Crystal  Symmetry  Case  Theory  Result  measured
rutile stannic oxide(001)  P4_2/mnm, #136  6.4-Å-thick slab  vdW-DF-cx  valence band maximum below the vacuum level 6.88 eV  SnO2 (P42/mnm): ionisation energy = 8.6 eV
TiVMo6N8  P-3m1, #164  -  PBEsol  calculated bandgap energy 0.00 eV  -